CaAg2Cu9 (C2/m), neutral Ag_Cu defect (site 1 of 3), 36-site supercell, all Δμ = 0 relative to the elemental phases
functional: PBEsol
defect formation energy: 0.42 eV

Mg3Zr (P6_3/mmc), neutral V_Zr defect, Zr-rich environment, 24 atoms per supercell
functional: PBEsol
defect formation energy: 0.88 eV

Ca2Rh3AgO8 (R3m), neutral V_Ca defect (6-fold site), 56-site supercell, all Δμ = 0 relative to the elemental phases
functional: PBEsol
remark: doubtful
defect formation energy: 6.72 eV

Ta5NbRh2 (P-4m2), neutral V_Rh defect, 32-site supercell, all Δμ = 0 relative to the elemental phases
functional: SevenNet-0 (machine-learned potential)
defect formation energy: 3.69 eV

Sc14HfTi (Amm2), neutral V_Sc defect (site 7 of 7), 32-site supercell, all Δμ = 0 relative to the elemental phases
functional: WC
remark: doubtful: it includes the strain energy of another functional's geometry
defect formation energy: 2.39 eV

Sc8C3Se4O (R-3m), neutral V_Sc defect (next to 3 C), 32-site supercell, all Δμ = 0 relative to the elemental phases
functional: HSE06
remark: doubtful: it includes the strain energy of another functional's geometry
defect formation energy: 4.78 eV

Y2Ni4CuAs3 (P-4m2), neutral V_As defect (4-fold site), 30-site supercell, all Δμ = 0 relative to the elemental phases
functional: MS1
remark: doubtful: it includes the strain energy of another functional's geometry
defect formation energy: 3.74 eV

Zn3AsBr2I (Pm), neutral V_Zn defect (next to 1 As, 1 Br and 2 I), 28-site supercell, all Δμ = 0 relative to the elemental phases
functional: HSE06
remark: doubtful: it includes the strain energy of another functional's geometry
defect formation energy: 1.90 eV

ZrPd5Ag2 (I4/mmm), neutral H_i defect, 32-site supercell, all Δμ = 0 relative to the elemental phases
functional: r2SCAN+D3(BJ)
defect formation energy: 0.08 eV

Mg3Zn3S5Se (Cm), neutral V_Zn defect (site 1 of 2), 36-site supercell, all Δμ = 0 relative to the elemental phases
functional: HSE06
defect formation energy: 4.76 eV

Mg3ZnO4 (P-43m), neutral V_Zn defect, 32-site supercell, all Δμ = 0 relative to the elemental phases
functional: SOGGA11
defect formation energy: 5.24 eV

In2TiO5 (Cmcm), neutral V_O defect (4-fold site), 32-site supercell, all Δμ = 0 relative to the elemental phases
functional: r2SCAN
defect formation energy: 4.15 eV